Relaxed structures from a DFT study of these cases:
- W in place of one Si atom in the top plane of the Si/Ti-terminated C54-TiSi2(131) surface; axes a < b < c
- W in place of one Si atom 0.5 Å below the Si/Ti-terminated C54-TiSi2(131) surface; axes a < b < c
- W in place of one Si atom 2.8 Å below the Si/Ti-terminated C54-TiSi2(131) surface; axes a < b < c
- W in place of one Si atom 4.6 Å below the Si/Ti-terminated C54-TiSi2(131) surface; axes a < b < c

They can include metastable forms, forms that only their symmetry keeps from distorting, and reference structures, such as a clean host or a free molecule. Many lattices were held, and may come from another functional. Learned potentials proposed many of the starting structures, and made any amorphous part.

A slab (39 Si, 20 Ti and 1 W atoms), relaxed in rev-vdW-DF2 with the first 18 atoms held:
60
Lattice="8.3057 0 0 -4.139 8.8658 0 0 0 23.3" pbc="T T F"
Si -1.577 3.965 5.5
Si 1.216 3.954 5.54
Ti 3.972 3.96 5.52
Ti -2.25 8.393 5.52
Si 0.507 8.398 5.5
Si 3.299 8.387 5.54
Si 0.493 1.588 6.075
Si 3.285 1.577 6.115
Ti 6.042 1.582 6.095
Ti -0.18 6.015 6.095
Si 2.576 6.021 6.075
Si 5.368 6.01 6.115
Ti -0.194 3.316 7.821
Si 2.562 3.321 7.801
Si 5.355 3.31 7.841
Si -0.868 7.743 7.841
Ti 1.889 7.749 7.821
Si 4.646 7.754 7.801
Si 4.606 0.958 8.32
Si -1.615 5.387 8.327
Ti 1.862 0.943 8.36
Si 7.422 0.935 8.369
Si 1.202 5.363 8.38
Ti 3.949 5.373 8.371
Si 1.19 2.666 10.132
Ti 3.956 2.678 10.105
Si 6.716 2.665 10.088
Ti -2.261 7.103 10.124
Si 0.491 7.096 10.08
Si 3.269 7.094 10.137
Si 0.451 0.31 10.631
Si 3.284 0.3 10.689
Ti 6.009 0.289 10.683
Ti -0.211 4.729 10.697
Si 2.545 4.74 10.679
Si 5.341 4.727 10.692
Si 5.352 2.017 12.43
Si 2.532 2.061 12.352
Si 4.596 6.456 12.378
Ti -0.196 2.012 12.452
Si -0.909 6.439 12.484
Ti 1.864 6.45 12.461
Ti -2.327 8.531 12.901
Si 0.439 8.517 12.943
Si -1.617 4.053 12.954
Ti 3.924 4.093 12.982
Si 1.19 4.065 13.077
Si 3.291 8.488 13.064
Ti 3.959 1.448 14.635
Si 6.599 1.431 14.642
Ti -2.317 5.757 14.647
Si 3.271 5.817 14.747
Si 1.322 1.315 14.839
Si 0.346 5.833 14.754
W -1.099 7.993 15.069
Ti -0.252 3.393 15.25
Ti 1.804 7.897 15.207
Si 2.501 3.514 15.274
Si 5.241 3.506 15.316
Si 4.609 7.873 15.375

A slab (39 Si, 20 Ti and 1 W atoms), relaxed in rev-vdW-DF2 with the first 18 atoms held:
60
Lattice="8.3057 0 0 -4.139 8.8658 0 0 0 23.3" pbc="T T F"
Si -1.577 3.965 5.5
Si 1.216 3.954 5.54
Ti 3.972 3.96 5.52
Ti -2.25 8.393 5.52
Si 0.507 8.398 5.5
Si 3.299 8.387 5.54
Si 0.493 1.588 6.075
Si 3.285 1.577 6.115
Ti 6.042 1.582 6.095
Ti -0.18 6.015 6.095
Si 2.576 6.021 6.075
Si 5.368 6.01 6.115
Ti -0.194 3.316 7.821
Si 2.562 3.321 7.801
Si 5.355 3.31 7.841
Si -0.868 7.743 7.841
Ti 1.889 7.749 7.821
Si 4.646 7.754 7.801
Si 4.608 0.963 8.314
Si -1.615 5.384 8.329
Ti 1.866 0.942 8.355
Si 7.422 0.936 8.369
Si 1.202 5.36 8.377
Ti 3.949 5.373 8.374
Si 1.198 2.66 10.138
Ti 3.944 2.674 10.127
Si 6.699 2.677 10.074
Ti -2.27 7.092 10.108
Si 0.502 7.075 10.094
Si 3.263 7.091 10.137
Si 0.464 0.297 10.619
Si 3.295 0.26 10.674
Ti 6.015 0.298 10.669
Ti -0.199 4.703 10.722
Si 2.543 4.74 10.692
Si 5.34 4.716 10.716
Si 2.56 2.015 12.27
Ti -0.266 2.034 12.372
Si 5.334 2.042 12.408
Si -0.866 6.451 12.434
Si 4.617 6.453 12.399
Ti 1.879 6.439 12.49
Ti -2.273 8.502 12.859
Si 3.257 8.496 12.939
Si -1.675 4.118 13.014
Ti 3.901 4.088 13.021
Si 0.465 8.554 12.951
Si 1.158 4.045 13.172
W 1.428 1.732 14.523
Si 0.327 5.877 14.604
Ti -2.249 6.054 14.672
Ti 4.339 1.536 14.781
Si 3.311 5.812 14.839
Si 7.093 1.208 14.853
Ti 1.768 7.867 15.207
Si -3.596 8.247 15.214
Ti -0.386 3.579 15.295
Si -1.167 8.374 15.322
Si 5.169 3.859 15.466
Si 2.718 3.57 15.583

A slab (39 Si, 20 Ti and 1 W atoms), relaxed in rev-vdW-DF2 with the first 18 atoms held:
60
Lattice="8.3057 0 0 -4.139 8.8658 0 0 0 23.3" pbc="T T F"
Si -1.577 3.965 5.5
Si 1.216 3.954 5.54
Ti 3.972 3.96 5.52
Ti -2.25 8.393 5.52
Si 0.507 8.398 5.5
Si 3.299 8.387 5.54
Si 0.493 1.588 6.075
Si 3.285 1.577 6.115
Ti 6.042 1.582 6.095
Ti -0.18 6.015 6.095
Si 2.576 6.021 6.075
Si 5.368 6.01 6.115
Ti -0.194 3.316 7.821
Si 2.562 3.321 7.801
Si 5.355 3.31 7.841
Si -0.868 7.743 7.841
Ti 1.889 7.749 7.821
Si 4.646 7.754 7.801
Si 4.611 0.959 8.328
Si -1.617 5.391 8.313
Ti 1.866 0.94 8.367
Si 7.426 0.931 8.385
Si 1.2 5.365 8.386
Ti 3.946 5.374 8.368
Si 1.204 2.66 10.139
Ti 3.944 2.679 10.111
Si 6.7 2.664 10.081
Ti -2.262 7.099 10.111
Si 0.495 7.104 10.101
Si 3.272 7.09 10.139
Si 0.463 0.291 10.648
Si 3.262 0.308 10.695
Ti 6.028 0.29 10.713
Ti -0.211 4.72 10.661
Si 2.54 4.743 10.676
Si 5.329 4.727 10.671
Ti -0.236 2.049 12.379
Si -0.868 6.401 12.438
Si 4.625 6.446 12.393
Si 2.472 2.044 12.472
Si 5.319 1.998 12.461
Ti 1.901 6.488 12.477
Si -1.659 4.056 12.921
Ti -2.283 8.482 12.926
Si 0.428 8.498 12.949
Si 1.158 4.091 13.037
Ti 3.911 4.09 12.997
Si 3.348 8.531 13.109
Ti 3.899 1.379 14.649
Ti -2.262 5.737 14.646
W 0.948 1.203 14.736
Si 0.349 5.911 14.655
Si 6.588 1.459 14.773
Si 3.26 5.779 14.787
Si 2.377 3.365 15.185
Ti -0.342 3.535 15.218
Ti 1.797 7.889 15.214
Si 5.224 3.472 15.304
Si -1.114 8.017 15.308
Si -3.602 7.719 15.367

A slab (39 Si, 20 Ti and 1 W atoms), relaxed in rev-vdW-DF2 with the first 18 atoms held:
60
Lattice="8.3057 0 0 -4.139 8.8658 0 0 0 23.3" pbc="T T F"
Si -1.577 3.965 5.5
Si 1.216 3.954 5.54
Ti 3.972 3.96 5.52
Ti -2.25 8.393 5.52
Si 0.507 8.398 5.5
Si 3.299 8.387 5.54
Si 0.493 1.588 6.075
Si 3.285 1.577 6.115
Ti 6.042 1.582 6.095
Ti -0.18 6.015 6.095
Si 2.576 6.021 6.075
Si 5.368 6.01 6.115
Ti -0.194 3.316 7.821
Si 2.562 3.321 7.801
Si 5.355 3.31 7.841
Si -0.868 7.743 7.841
Ti 1.889 7.749 7.821
Si 4.646 7.754 7.801
Ti 1.859 0.942 8.343
Si 4.61 0.963 8.33
Si -1.62 5.378 8.31
Ti 3.946 5.376 8.344
Si 7.408 0.947 8.415
Si 1.206 5.365 8.377
Si 1.208 2.663 10.118
Ti -2.288 7.098 10.076
Si 0.471 7.107 10.08
Si 3.256 7.093 10.121
Ti 3.992 2.65 10.162
Si 6.671 2.664 10.245
Si 0.454 0.286 10.629
Si 3.219 0.289 10.65
Ti -0.196 4.736 10.648
Ti 5.988 0.282 10.718
Si 2.565 4.717 10.666
Si 5.333 4.741 10.653
Si 4.567 6.483 12.326
Ti -0.071 2.031 12.393
Si 2.736 1.963 12.421
Si -0.948 6.44 12.4
Ti 1.822 6.453 12.397
Si -1.622 4.094 12.833
Ti -2.384 8.522 12.94
Si 0.296 8.498 12.927
Si 1.23 4.092 13.025
Ti 3.957 4.107 13.012
W 5.718 1.793 13.105
Si 3.219 8.557 13.064
Ti -2.395 5.797 14.596
Si 0.268 5.827 14.615
Si 3.166 5.86 14.678
Si 1.117 1.344 14.772
Ti 3.823 1.295 14.838
Ti -0.381 3.384 15.059
Ti 1.668 7.921 15.11
Si 2.416 3.485 15.181
Si 4.47 7.91 15.219
Si 5.247 3.4 15.255
Si -1.11 7.844 15.26
Si 6.523 1.387 15.608

A slab (39 Si, 20 Ti and 1 W atoms), relaxed in rev-vdW-DF2 with the first 18 atoms held:
60
Lattice="8.3057 0 0 -4.139 8.8658 0 0 0 23.3" pbc="T T F"
Si -1.577 3.965 5.5
Si 1.216 3.954 5.54
Ti 3.972 3.96 5.52
Ti -2.25 8.393 5.52
Si 0.507 8.398 5.5
Si 3.299 8.387 5.54
Si 0.493 1.588 6.075
Si 3.285 1.577 6.115
Ti 6.042 1.582 6.095
Ti -0.18 6.015 6.095
Si 2.576 6.021 6.075
Si 5.368 6.01 6.115
Ti -0.194 3.316 7.821
Si 2.562 3.321 7.801
Si 5.355 3.31 7.841
Si -0.868 7.743 7.841
Ti 1.889 7.749 7.821
Si 4.646 7.754 7.801
Si 4.614 0.943 8.314
Si -1.626 5.393 8.316
Ti 1.868 0.942 8.379
Si 7.423 0.934 8.39
Si 1.199 5.359 8.385
Ti 3.952 5.367 8.379
Ti 3.896 2.715 10.046
Si 1.168 2.676 10.149
Si 6.688 2.654 10.099
Ti -2.254 7.108 10.129
Si 0.487 7.092 10.101
Si 3.292 7.079 10.139
Ti 6.051 0.247 10.684
Si 0.466 0.312 10.655
Si 3.304 0.324 10.732
Ti -0.233 4.742 10.696
Si 2.508 4.772 10.683
Si 5.322 4.712 10.754
W 5.201 2.145 12.287
Ti -0.202 2.082 12.418
Si 2.535 2.134 12.394
Si 4.648 6.54 12.401
Si -0.874 6.479 12.48
Ti 1.876 6.486 12.468
Si -1.636 4.145 13.016
Si 0.479 8.546 12.962
Ti -2.296 8.58 12.969
Si 1.169 4.127 13.098
Ti 3.884 4.248 13.075
Si 3.291 8.54 13.053
Si 6.542 1.518 14.512
Ti 3.927 1.46 14.625
Si 1.231 1.465 14.711
Ti -2.29 5.926 14.701
Si 0.355 5.931 14.751
Si 3.288 5.966 14.787
Si 5.313 3.546 15.226
Ti -0.267 3.488 15.271
Si 2.447 3.572 15.285
Si -3.699 8.031 15.285
Si -0.964 8.035 15.277
Ti 1.814 7.973 15.251

A slab (39 Si, 20 Ti and 1 W atoms), relaxed in rev-vdW-DF2 with the first 18 atoms held:
60
Lattice="8.3057 0 0 -4.139 8.8658 0 0 0 23.3" pbc="T T F"
Si -1.577 3.965 5.5
Si 1.216 3.954 5.54
Ti 3.972 3.96 5.52
Ti -2.25 8.393 5.52
Si 0.507 8.398 5.5
Si 3.299 8.387 5.54
Si 0.493 1.588 6.075
Si 3.285 1.577 6.115
Ti 6.042 1.582 6.095
Ti -0.18 6.015 6.095
Si 2.576 6.021 6.075
Si 5.368 6.01 6.115
Ti -0.194 3.316 7.821
Si 2.562 3.321 7.801
Si 5.355 3.31 7.841
Si -0.868 7.743 7.841
Ti 1.889 7.749 7.821
Si 4.646 7.754 7.801
Si 4.628 0.942 8.313
Si -1.603 5.421 8.323
Ti 3.914 5.388 8.3
Ti 1.864 0.941 8.368
Si 7.419 0.93 8.399
Si 1.187 5.364 8.398
Si 1.173 2.65 10.127
Ti 3.949 2.606 10.105
Si 6.713 2.626 10.147
Si 0.485 7.106 10.086
Si 3.317 7.062 10.137
Ti -2.239 7.176 10.114
W 5.27 4.775 10.482
Ti 6.032 0.25 10.699
Si 0.465 0.317 10.702
Si 3.281 0.293 10.721
Ti -0.204 4.714 10.666
Si 2.558 4.704 10.663
Si 2.55 2.048 12.403
Si 5.353 2.008 12.441
Si -0.895 6.45 12.434
Ti 1.874 6.477 12.426
Si 4.679 6.493 12.385
Ti -0.196 2.035 12.478
Si -1.69 4.104 12.844
Ti 3.933 4.123 12.933
Si 1.207 4.081 13.023
Si 0.455 8.508 12.963
Ti -2.278 8.559 13.001
Si 3.315 8.492 13.073
Ti 3.947 1.39 14.665
Si 6.58 1.435 14.681
Ti -2.258 5.826 14.655
Si 0.382 5.876 14.672
Si 3.338 5.869 14.683
Si 1.229 1.415 14.758
Ti -0.275 3.46 15.189
Si 2.56 3.522 15.196
Si 5.257 3.518 15.246
Ti 1.828 7.882 15.227
Si -3.67 7.936 15.295
Si -0.948 7.941 15.289

A slab (39 Si, 20 Ti and 1 W atoms), relaxed in rev-vdW-DF2 with the first 18 atoms held:
60
Lattice="8.3057 0 0 -4.139 8.8658 0 0 0 23.3" pbc="T T F"
Si -1.577 3.965 5.5
Si 1.216 3.954 5.54
Ti 3.972 3.96 5.52
Ti -2.25 8.393 5.52
Si 0.507 8.398 5.5
Si 3.299 8.387 5.54
Si 0.493 1.588 6.075
Si 3.285 1.577 6.115
Ti 6.042 1.582 6.095
Ti -0.18 6.015 6.095
Si 2.576 6.021 6.075
Si 5.368 6.01 6.115
Ti -0.194 3.316 7.821
Si 2.562 3.321 7.801
Si 5.355 3.31 7.841
Si -0.868 7.743 7.841
Ti 1.889 7.749 7.821
Si 4.646 7.754 7.801
Si 4.604 0.955 8.322
Ti 1.864 0.935 8.381
Si 7.424 0.928 8.37
Si -1.653 5.343 8.444
Si 1.204 5.366 8.375
Ti 3.967 5.371 8.423
Si 6.699 2.689 10.013
Si 1.203 2.659 10.125
Ti 3.965 2.692 10.101
Ti -2.325 7.13 10.136
Si 0.447 7.142 10.067
Si 3.212 7.124 10.126
Si 0.417 0.33 10.675
Si 3.219 0.319 10.718
Ti 5.97 0.318 10.69
Ti -0.118 4.739 10.681
Si 2.683 4.793 10.743
W 5.628 4.644 11.294
Ti -0.301 2.101 12.378
Si 2.458 2.111 12.392
Si 5.244 2.089 12.395
Si -0.985 6.481 12.411
Ti 1.746 6.532 12.436
Si 4.426 6.589 12.413
Ti -2.378 8.611 12.987
Si 0.335 8.584 12.957
Si 1.137 4.122 13.126
Si 3.179 8.597 13.077
Ti 3.802 4.151 13.201
Si -1.626 3.961 13.386
Ti -2.454 5.948 14.58
Si 1.145 1.48 14.708
Ti 3.862 1.51 14.652
Si 6.516 1.579 14.68
Si 0.209 5.956 14.675
Si 3.15 6.018 14.754
Ti 1.675 8.009 15.234
Si 2.344 3.581 15.344
Si -1.088 8.041 15.297
Si 4.497 8.056 15.296
Ti -0.28 3.528 15.407
Si 5.246 3.617 15.5
